DFT results

Within HSE06 on r²SCAN geometries, an O atom (bonded to 1 In and 2 Zn; to 1 In and 3 Zn without the defect; 3.75 Å from the defect) at an O vacancy holding one H (charge +1; as H on metal; the missing O was bonded to 1 Ga and 2 Zn; nearest metals Zn at 1.9 Å, Zn at 2.1 Å, Ga at 2.1 Å, Zn at 2.8 Å and In at 3.3 Å) in non-crystalline InGaZnO4 (remark: such values missed their lab check; a learned potential made the glass; includes a lasting rearrangement of the glass) is found to have a NQCC C_Q for ¹⁷O of 4.76 MHz.